DFT results

- Ge2Si3 in R3m, neutral Si vacancy (site 6 of 6), 40-atom cell, Ge-rich: LDA (remark: doubtful: it includes the strain energy of another functional's geometry) energy of formation 2.6 eV
- Sc5InN6 in P2/m, neutral missing nitrogen atom (site 4 of 4), vs. pure elements, 24 atoms/cell: PET-OMat-S (machine-learned potential) energy of formation 3.8 eV
- NbVC2 in R-3m, neutral missing niobium atom, vs. pure elements, 28 atoms/cell: PBEsol energy of formation 4.8 eV
- Zr3TaC4 in R-3m, neutral missing zirconium atom (site 2 of 2), vs. pure elements, 32 atoms/cell: PET-OMat-S (machine-learned potential) energy of formation 8.4 eV
- ordered AlTe0.5Se0.5 in R3m, neutral missing aluminum atom (next to 1 Al and 3 Te), vs. pure elements, 52 atoms/cell: LDA (remark: doubtful: it includes the strain energy of another functional's geometry) energy of formation 2.2 eV
- MgCdZn2O4 in Pm, neutral H interstitial, 32-atom cell, from the pure elements: PBEsol energy of formation 0.3 eV
- ordered Cd0.5Zn0.5S in R3m, neutral missing cadmium atom, vs. pure elements, 28 atoms/cell: PET-OMat-S (machine-learned potential) energy of formation 3.7 eV
- Ga3AlO6 in Cm, neutral Li interstitial, 30-atom cell, from the pure elements: PBEsol energy of formation 1.0 eV
- Li2CdPd in Fm-3m, neutral antisite palladium on the cadmium sublattice, vs. pure elements, 32 atoms/cell: SevenNet-0 (machine-learned potential) energy of formation -0.1 eV
- α-GeTe in R3m, neutral missing germanium atom, 32-atom supercell, Te-rich conditions: SevenNet-l3i5 (machine-learned potential) energy of formation 0.1 eV
- Al3InP2Sb2 in P1, neutral antisite phosphorus on the antimony sublattice (next to 4 Al), vs. pure elements, 32 atoms/cell: PBE energy of formation -0.6 eV
- AlIr in R-3m, neutral missing aluminum atom, 32-atom supercell, Al-rich conditions: r2SCAN energy of formation 2.1 eV
- MgS in P63mc, neutral S vacancy (site 2 of 2), 32-atom cell, S-rich: PET-OMat-S (machine-learned potential) energy of formation 4.3 eV
- TaMoS2Se2 in P-6m2, neutral Se-on-S antisite, 24-atom cell, from the pure elements: rev-vdW-DF2 (remark: doubtful: it includes the strain energy of another functional's geometry) energy of formation 0.8 eV
- NbMoS4 in P-6m2, neutral O interstitial, 24-atom cell, from the pure elements: PBE+D3(BJ) energy of formation -0.3 eV
- ScAl5N6 in R3, neutral missing nitrogen atom (site 1 of 4), vs. pure elements, 24 atoms/cell: LDA energy of formation 6.3 eV
- TaC in I4/mmm, neutral oxygen at an interstitial site, referenced to the elemental phases, 32 atoms per supercell, biaxial ε_∥ = -2% in (001): PBE energy of formation 2.9 eV
- Na4SnO3 in P1, neutral Na vacancy (site 4 of 4), 32-atom cell, from the pure elements: MACE-MPA-0 (machine-learned potential) energy of formation 1.3 eV
- WRuN in P4/nmm, neutral missing ruthenium atom, vs. pure elements, 24 atoms/cell: PBEsol energy of formation 1.9 eV
- SnGeSiN4 in Pm, neutral missing germanium atom (site 1 of 2), vs. pure elements, 28 atoms/cell: PBEsol energy of formation 9.1 eV
- CoNi3Si8 in Pm-3m, neutral missing nickel atom, vs. pure elements, 24 atoms/cell: PET-OMat-S (machine-learned potential) energy of formation 2.5 eV
- WMo3N4 in P-6m2, neutral Mo vacancy (site 2 of 2), 32-atom cell, from the pure elements: PET-OMat-S (machine-learned potential) energy of formation -0.1 eV
- InGaSSe in P-6m2, neutral antisite indium on the gallium sublattice, vs. pure elements, 32 atoms/cell: r²SCAN+D3(BJ) energy of formation 0.2 eV
- ordered Mg0.25Zn0.75O in Cm, neutral missing magnesium atom (site 1 of 2), vs. pure elements, 32 atoms/cell: r2SCAN (remark: doubtful: it includes the strain energy of another functional's geometry) energy of formation 8.6 eV
- ordered Ga0.5Al0.5Sb in R3m, neutral missing antimony atom (next to 1 Al and 3 Ga), vs. pure elements, 28 atoms/cell: optB88-vdW (remark: doubtful: it includes the strain energy of another functional's geometry) energy of formation 2.3 eV
- NbWSe4 in P-6m2, neutral native selenium interstitial, vs. pure elements, 54 atoms/cell: r²SCAN+D3(BJ) energy of formation 2.2 eV
- WZr3S2Se6 in P3m1, neutral missing selenium atom (site 3 of 6), vs. pure elements, 36 atoms/cell: rVV10 energy of formation 2.3 eV
- Ga4Al3As7 in Cm, neutral missing arsenic atom (site 4 of 7), vs. pure elements, 28 atoms/cell: PET-OMat-S (machine-learned potential) energy of formation 2.9 eV
- Ti4CN3 in R-3m, neutral missing carbon atom, vs. pure elements, 32 atoms/cell: PBE energy of formation 1.0 eV
- GaAl4Sb5 in Cm, neutral Sb-on-Al antisite (site 2 of 2), 50-atom cell, from the pure elements: LDA (remark: doubtful: it includes the strain energy of another functional's geometry) energy of formation 1.6 eV
- Na5ReO6 in C2/m, neutral O vacancy (site 1 of 2), 36-atom cell, from the pure elements: PBEsol (remark: doubtful) energy of formation 4.6 eV
- TiNbRu4Al2 in R-3m, neutral Ru-on-Nb antisite, 32-atom cell, from the pure elements: PBE energy of formation 2.1 eV